Calculated properties

Q: What does PET-OMAD-S (machine-learned potential) give for AgCaInZn (F-43m, No. 216)?
A: The lowest zone-centre optic mode frequency (negative when imaginary) is 90.25 cm-1.

Q: What does DFT (PBEsol) give for AgAu₂In₂Sn (P-4m2, No. 115)?
A: The lowest zone-centre optic mode frequency (negative when imaginary) is 39.10 cm-1, the ab-plane electron-phonon resistivity at 300 K is 13.01 μΩ·cm, the e-ph resistivity at 300 K (I ∥ c) is 18.35 μΩ·cm, the electron-phonon coupling strength λ is 0.542 and the 300 K electron mean free path is 9.332 nm.

Task: estimate the DFT (r2SCAN) result for Al₂GaN₃ (P6₃mc, No. 186).
Answer: lowest zone-centre optic mode frequency (negative when imaginary) 92.67 cm-1, average lattice thermal conductivity at 300 K 163.6 W/m-K, 300 K lattice thermal conductivity (LTC) transverse to the c axis 197.1 W/m-K, κph ∥ c at 300 K 96.59 W/m-K and average lattice thermal conductivity of the isotopically pure crystal at 300 K 172.0 W/m-K

Q: What does hybrid DFT (HSE06) give for Cl₄F₄KRb₃ (Amm2, No. 38) (+5.4% [001]/[100] shear strain)?
A: The lowest zone-centre optic mode frequency (negative when imaginary) is 48.93 cm-1.